Within transition-state theory on rev-vdW-DF2//r2SCAN+rVV10, the reaction [C4H7O2]* + Ru(EtCp)2 → EtCp* + [C4H7O2]Ru(EtCp)* (Ru(EtCp)2 = bis(ethylcyclopentadienyl)ruthenium) at a full inhibitor layer of butanoic acid (bound by nPrCOOH → C4H7O2* + ½ H2; 5.6 per nm²) on bare TiN(100) slab (1.78 nm² supercell, gas pressure 10 Pa) (remark: not checked against measurements; from a constrained structure, not a true saddle; the final products' energy is unknown; with estimated vibrations) is found to have a log₁₀ of the net reaction rate per surface site (s⁻¹) at 150 °C, side reactions ignored of -93.2, a log₁₀ of the net reaction rate per surface site (s⁻¹) at 250 °C, side reactions ignored of -75.6 and a log₁₀ of the net reaction rate per surface site (s⁻¹) at 350 °C, side reactions ignored of -63.6. The reaction [C4H9S]* + Al(iBu)3 → iBu* + [C4H9S]Al(iBu)2 (Al(iBu)3 = triisobutylaluminium) at a full inhibitor layer of butanethiol (bound by BuSH → C4H9S* + ½ H2; 6.1 per nm²) on clean tungsten (110) surface (1.48 nm² supercell, gas pressure 10 Pa) was studied in transition-state theory on rev-vdW-DF2//r2SCAN+rVV10 (remark: not checked against measurements; an inhibitor lifts off the surface, over an unknown barrier; from a constrained structure, not a true saddle; the final products' energy is unknown; with estimated vibrations), where its log₁₀ of the net reaction rate per surface site (s⁻¹) at 150 °C, side reactions ignored equals -67.9, its log₁₀ of the net reaction rate per surface site (s⁻¹) at 250 °C, side reactions ignored equals -55.7 and its log₁₀ of the net reaction rate per surface site (s⁻¹) at 350 °C, side reactions ignored equals -47.3. Within transition-state theory on ωB97M-V//r2SCAN+rVV10, the reaction Ru(acac)2(CO)2 → Ru(acac)(CO)2* + acac* (Ru(acac)2(CO)2 = bis(acetylacetonato)dicarbonylruthenium) on OH-terminated amorphous TiO2 (4.1 OH nm⁻²) (1.46 nm² supercell, gas pressure 10 Pa) (remark: r2SCAN+rVV10 missed its lab check on sticking probabilities; a lower, reacted state exists; one patch of a glass that a learned potential made; the product can fall back, so it assumes a further step that takes 1 s; the saddle may be that of another motion) is found to have a log₁₀ of the net reaction rate per surface site (s⁻¹) at 150 °C, side reactions ignored of -4.5, a log₁₀ of the net reaction rate per surface site (s⁻¹) at 250 °C, side reactions ignored of -6.9, a log₁₀ of the net reaction rate per surface site (s⁻¹) at 350 °C, side reactions ignored of -8.6 and a log₁₀ of the net reaction rate per surface site (s⁻¹) at 450 °C, side reactions ignored of -9.8. The reaction O-H* + Ru(PhEt)(Et-chd) → O-Ru(Et-chd)(PhEt·H)* (Ru(PhEt)(Et-chd) = (1-ethyl-1,4-cyclohexadiene)(ethylbenzene)ruthenium) on α-cristobalite SiO2(101) with 4.9 single silanols per nm² (1.63 nm² cell, gas at 10 Pa) was studied in transition-state theory on r2SCAN+rVV10 (remark: this method missed its lab check on sticking probabilities; a lower path may exist; the product can fall back, so it assumes a further step that takes 1 s; with estimated vibrations), where its log₁₀ of the net reaction rate per surface site (s⁻¹) at 150 °C, side reactions ignored equals -13.6, its log₁₀ of the net reaction rate per surface site (s⁻¹) at 250 °C, side reactions ignored equals -14.0, its log₁₀ of the net reaction rate per surface site (s⁻¹) at 350 °C, side reactions ignored equals -14.2 and its log₁₀ of the net reaction rate per surface site (s⁻¹) at 450 °C, side reactions ignored equals -14.4. Within transition-state theory on r2SCAN+rVV10, the reaction [C3H3N2]H* + HfCl4 → [C3H3N2]HfCl3* + HCl at a full inhibitor layer of imidazole (bound by imidazole + OH* → C3H3N2* + H2O; 3.3 per nm²) on OH-terminated amorphous HfO2 (6.7 OH nm⁻²) (1.19 nm² supercell, gas pressure 10 Pa) (remark: not checked against measurements; an unconfirmed saddle; one patch of a glass that a learned potential made; with estimated vibrations) is found to have a log₁₀ of the net reaction rate per surface site (s⁻¹) at 150 °C, side reactions ignored of -11.7, a log₁₀ of the net reaction rate per surface site (s⁻¹) at 250 °C, side reactions ignored of -7.0 and a log₁₀ of the net reaction rate per surface site (s⁻¹) at 350 °C, side reactions ignored of -3.8. The reaction Hf(NMe2)4 → C8H23HfN4* + H* (by C-H scission, on the surface's metal atoms; Hf(NMe2)4 = tetrakis(dimethylamido)hafnium) at a full inhibitor layer of aniline (bound by aniline → C6H6N* + ½ H2; 4.0 per nm²), less one molecule per cell, on ruthenium (0001) surface with an ordered (2×2) oxygen adlayer in hcp hollows at 1/4 monolayer coverage (1.76 nm² supercell, gas pressure 10 Pa) was studied in transition-state theory on optB88-vdW//r2SCAN+rVV10 (remark: not checked against measurements; assumes that the H is carried off; with estimated vibrations), where its log₁₀ of the net reaction rate per surface site (s⁻¹) at 150 °C, side reactions ignored equals -2.4, its log₁₀ of the net reaction rate per surface site (s⁻¹) at 250 °C, side reactions ignored equals -3.0 and its log₁₀ of the net reaction rate per surface site (s⁻¹) at 350 °C, side reactions ignored equals -3.4. Within transition-state theory on r2SCAN+rVV10, the reaction Ru(EtCp)2 → C14H17Ru* + H* (by C-H scission; Ru(EtCp)2 = bis(ethylcyclopentadienyl)ruthenium) at a full inhibitor layer of butylphosphonic acid (bound by BuPO3H2 → PC4H10O3* + ½ H2; 5.4 per nm²) on bare Co(0001) (1.47 nm² cell, gas at 10 Pa) (remark: not checked against measurements; a structure isn't fully relaxed; a surface atom is drawn up, over an unknown barrier; from a constrained structure, not a true saddle; the final products' energy is unknown; the inhibitors move aside, over an unknown barrier; with estimated vibrations) is found to have a log₁₀ of the net reaction rate per surface site (s⁻¹) at 150 °C, side reactions ignored of -54.2, a log₁₀ of the net reaction rate per surface site (s⁻¹) at 250 °C, side reactions ignored of -44.1 and a log₁₀ of the net reaction rate per surface site (s⁻¹) at 350 °C, side reactions ignored of -37.2. The reaction [C4H3S]* + Ru(tmm)(CO)3 → [C4H3S]Ru(tmm)(CO)2* + CO (Ru(tmm)(CO)3 = tricarbonyl(trimethylenemethane)ruthenium) at a full inhibitor layer of thiophene (bound by thiophene → C4H3S* + ½ H2; 4.7 per nm²), less one molecule per cell, on clean copper (111) surface (1.48 nm² supercell, gas pressure 10 Pa) was studied in transition-state theory on r2SCAN+rVV10 (remark: not checked against measurements; an unconfirmed saddle; the separated products may be too high; with estimated vibrations), where its log₁₀ of the net reaction rate per surface site (s⁻¹) at 150 °C, side reactions ignored equals -17.8, its log₁₀ of the net reaction rate per surface site (s⁻¹) at 250 °C, side reactions ignored equals -14.6 and its log₁₀ of the net reaction rate per surface site (s⁻¹) at 350 °C, side reactions ignored equals -12.4.